DFT results

crystal	case	method	remark	result
InAs (F-43m) with Ge on 3.12% of the In sites (5.6×10²⁰ cm⁻³)	periodic array of neutral dopants, at the undoped r2SCAN+rVV10 lattice, no spin-orbit coupling	DFT (r2SCAN)	not checked against measurements	shift with doping of the lowest-lying state of the split conduction band minimum (CBM) -0.167 eV; spectral weight of the lowest level of the split conduction band edge 90 %; E(2nd-lowest split CBM level, doped) − E_CBM(undoped) 0.762 eV; CB-edge spectral weight in the 2nd-lowest split level 8 %
Fd-3m Ge_(1−x)Tl_x with x = 1.56% (6.8×10²⁰ substitutional Tl atoms per cm³)	periodic charge-neutral doping, pristine r2SCAN lattice constants, SOC not included, using the L-valley conduction band edge	DFT (r2SCAN)	not checked against measurements	shift with doping of the lowest-lying state of the split conduction band minimum (CBM) 0.028 eV; spectral weight of the lowest level of the split conduction band edge 73 %; E(2nd-lowest split CBM level, doped) − E_CBM(undoped) 0.186 eV; CB-edge spectral weight in the 2nd-lowest split level 17 %
Sb-doped 4H-SiC (P6₃mc, 1.3×10²¹ cm⁻³, 2.78% of C sites substituted)	dopants: neutral and periodic, site: hexagonal, neighbors: 4 Si, lattice: undoped r2SCAN, site symmetry: 3m, SOC: off	LAK on r2SCAN geometries	not checked against measurements; another form is close in energy, and other methods may prefer it	shift with doping of the lowest-lying state of the split conduction band minimum (CBM) -0.318 eV; spectral weight of the lowest level of the split conduction band edge 68 %; E(2nd-lowest split CBM level, doped) − E_CBM(undoped) -0.041 eV; CB-edge spectral weight in the 2nd-lowest split level 22 %
F-43m InP host with sulfur incorporated at 3.7% of the phosphorus lattice positions (7.3×10²⁰ cm⁻³)	periodically repeated neutral impurity, at the pure host's r2SCAN+rVV10 lattice constants, SOC not included	LAK on r2SCAN geometries	not checked against measurements	shift with doping of the lowest-lying state of the split conduction band minimum (CBM) -0.164 eV; spectral weight of the lowest level of the split conduction band edge 89 %; E(2nd-lowest split CBM level, doped) − E_CBM(undoped) 0.461 eV; CB-edge spectral weight in the 2nd-lowest split level 10 %
vanadium-doped 2H-MoSe2 (P63/mmc) at a doping concentration of 2.0×10²¹ cm⁻³ (12.5% of Mo sites)	layered bulk, neutral dopants in a periodic supercell, undoped r2SCAN+rVV10 lattice parameters, without SOC	TASK on r2SCAN+rVV10 geometries	not checked against measurements	shift due to doping of the lowest-lying minority-spin state of the split conduction band minimum (CBM) 0.095 eV; spectral weight of the lowest level of the split conduction band edge (minority spin) 75 %; doping-induced shift of the second-lowest level of the split conduction band edge (minority spin) 0.229 eV; spectral weight of the second-lowest minority-spin level derived from the conduction-band edge 16 %
C-substituted InP (F-43m, In-site dopant fraction 6.25%, dopant concentration 1.2×10²¹ cm⁻³)	periodic array of neutral dopants, at the undoped r2SCAN+rVV10 lattice, site symmetry 3m, no spin-orbit coupling	LAK on r2SCAN geometries	not checked against measurements; another form is close in energy, and other methods may prefer it; the conduction band edge is ill-defined	shift due to doping of the lowest-lying minority-spin state of the split conduction band minimum (CBM) -0.526 eV; spectral weight of the lowest level of the split conduction band edge (minority spin) 45 %; doping-induced shift of the second-lowest level of the split conduction band edge (minority spin) -0.145 eV; spectral weight of the second-lowest minority-spin level derived from the conduction-band edge 23 %; shift on doping of the third-lowest level into which the conduction band edge splits (minority spin) 1.009 eV; spectral weight of the third-lowest level into which the conduction band edge splits (minority spin) 19 %
As-doped 4H-SiC (P6₃mc, 3.0×10²¹ cm⁻³, 6.25% of Si sites substituted)	neutral impurity under periodic boundary conditions, cubic-like (k) site surrounded by 4 C, site-symmetry group 3m, cell held at the undoped r2SCAN lattice, without spin-orbit coupling	DFT (r2SCAN)	not checked against measurements; another form is close in energy, and other methods may prefer it	shift with doping of the lowest-lying state of the split conduction band minimum (CBM) -0.151 eV; spectral weight of the lowest level of the split conduction band edge 83 %; E(2nd-lowest split CBM level, doped) − E_CBM(undoped) 0.072 eV; CB-edge spectral weight in the 2nd-lowest split level 11 %
InGaZnO4:Sb (R3m) at a doping concentration of 7.7×10²⁰ cm⁻³ (6.25% of Ga replaced)	Ga/Zn layer-ordered crystal, periodic neutral dopants, pristine r2SCAN cell, no SOC	LAK on r2SCAN geometries	not checked against measurements; the conduction band edge is ill-defined	shift with doping of the lowest-lying state of the split conduction band minimum (CBM) -0.592 eV; spectral weight of the lowest level of the split conduction band edge 61 %; E(2nd-lowest split CBM level, doped) − E_CBM(undoped) 0.657 eV; CB-edge spectral weight in the 2nd-lowest split level 38 %
F-43m GaAs host with tin incorporated at 1.56% of the gallium lattice positions (3.4×10²⁰ cm⁻³)	neutral dopants in a periodic supercell, undoped r2SCAN lattice parameters, without SOC	LAK on r2SCAN geometries	not checked against measurements	shift with doping of the lowest-lying state of the split conduction band minimum (CBM) -0.057 eV; spectral weight of the lowest level of the split conduction band edge 91 %; E(2nd-lowest split CBM level, doped) − E_CBM(undoped) 0.139 eV; CB-edge spectral weight in the 2nd-lowest split level 7 %
crystalline InGaZnO4 (R3m) at a substitutional Sb doping level of 1.4×10²¹/cm³ (In-site fraction 11.1%)	Ga/Zn layer-ordered crystal, periodic neutral dopants, pristine r2SCAN cell, no SOC	DFT (r2SCAN)	not checked against measurements; the conduction band edge is ill-defined	shift with doping of the lowest-lying state of the split conduction band minimum (CBM) -0.721 eV; spectral weight of the lowest level of the split conduction band edge 59 %; E(2nd-lowest split CBM level, doped) − E_CBM(undoped) 0.801 eV; CB-edge spectral weight in the 2nd-lowest split level 39 %
3C-SiC (F-43m) with Al on 0.926% of the C sites (4.5×10²⁰ cm⁻³)	periodic array of neutral dopants, at the undoped r2SCAN lattice, no spin-orbit coupling	DFT (r2SCAN)	not checked against measurements	shift due to doping of the lowest-lying minority-spin state of the split conduction band minimum (CBM) -0.015 eV; spectral weight of the lowest level of the split conduction band edge (minority spin) 32 %; doping-induced shift of the second-lowest level of the split conduction band edge (minority spin) 0.028 eV; spectral weight of the second-lowest minority-spin level derived from the conduction-band edge 66 %
crystalline InGaZnO4 (R3m) at a substitutional Sb doping level of 1.4×10²¹/cm³ (Ga-site fraction 11.1%)	Ga/Zn layer-ordered crystal, periodic neutral dopants, pristine r2SCAN cell, no SOC	LAK on r2SCAN geometries	not checked against measurements; the conduction band edge is ill-defined	shift with doping of the lowest-lying state of the split conduction band minimum (CBM) -0.764 eV; spectral weight of the lowest level of the split conduction band edge 66 %; E(2nd-lowest split CBM level, doped) − E_CBM(undoped) 0.926 eV; CB-edge spectral weight in the 2nd-lowest split level 33 %